DFT results

OH-terminated m-HfO2(-111) (terminal OH: 2.3 nm⁻², bridging OH: 2.3 nm⁻²), Cl atom (in Cl3Si; bonded to Si) of the adsorbed product of the step O-H* + SiCl4 → O-SiCl3* + HCl, at a coverage of 0.76/nm²; PBEsol ΔSCF on r2SCAN+rVV10 geometries (remark: not checked against measurements; the product may have lower forms); ΔBE(Cl 2p3/2) vs. Cl bonded to Si in SiCl4(g): -3.21 eV
gas-phase dissociation FeCpH(CO)2⁺ → FeH(CO)2 + Cp⁺; ωB97M-V//ωB97X-D3(BJ) (remark: not checked against measurements; the double hybrid and the other functionals disagree; a ground state's spin is unsure); dissociation energy at 0 K: 4.88 eV